Calculated properties

- hexagonal MgNi2Te3 (P6322, #182), +0.8% biaxial strain in the (0001) plane: DFT-HSE06 volume per atom 21 Å³ per atom
- hexagonal WMo3Se8 (P-6m2, #187): GFN1-xTB (tight binding) (remark: doubtful: it relaxed to a cell whose proportions differ from the given one's by over 8%) volume per atom 20 Å³ per atom